Computed values

NdCu4Al8 (I4/mmm)
functional: DFT-r2SCAN
spectral position of the reflectivity minimum: 600 nm
minimum reflectance of the dip: 62 %

Cu2Al5 (C2/c)
functional: DFT-r2SCAN
spectral position of the reflectivity minimum: 740 nm
minimum reflectance of the dip: 73 %